Computed values

wurtzite AlN, Co substitutional on Al (Co_Al), charge 0, spin 2, about Cs symmetry, nucleus: Al with 4 N at 1.88 to 1.90 Å, 3.13 Å from the atom with the most spin, mean of 2 alike / r2SCAN on HSE06 geometries (remark: the isotropic part lacks core polarization) / a_iso(²⁷Al) 1.02 MHz / ²⁷Al anisotropic hyperfine constant b (A∥ = a + 2b) 0.61 MHz